According to r2SCAN, Si37C35 (P3m1) has a G of 192 GPa and a Young's modulus (Y) of 446 GPa.
At the PBEsol level, MgPd5Te (P4/mmm, No. 123) shows a G of 55 GPa and a Young's modulus (Y) of 146 GPa.